- amorphous InGaZnO4 generated with a cooling rate of 3 K/ps, O atom (bonded to 2 In, 1 Ga and 1 Zn; to 1 In, 1 Ga and 1 Zn without the defect; 2.89 Å from the defect) at an O vacancy holding two H (charge 0; as two H on metals; the missing O was bonded to 1 In, 1 Ga and 1 Zn; nearest metals Zn at 2.1 Å, In at 2.1 Å, Zn at 2.7 Å, Ga at 3.0 Å and Ga at 3.1 Å): r²SCAN (remark: not checked against measurements; a learned potential made the glass; with the core hole its sign may differ) initial-state O 1s core-level binding energy shift relative to the O average in the defect-free film 0.46 eV, initial-state oxygen 1s core-electron binding energy minus that of the same atom without the defect 0.42 eV